crystal & space group & method & bandgap difference (lowest direct − fundamental, DD-r2SCANH) [eV] \\
\hline
CsAgPSe$_3$ & P2$_1$/c & DD-r²SCANH with spin-orbit coupling & 0.24 \\
spinel Lu$_2$CdSe$_4$ & - & DD-r²SCANH with spin-orbit coupling & 0.00 \\
LuAsO$_4$ (lutetium arsenate) & I4$_1$/amd & DD-r²SCANH with spin-orbit coupling & 0.00 \\
TlP$_5$ (thallium pentaphosphide) & Pmc2$_1$ & DD-r²SCANH with spin-orbit coupling & 0.11 \\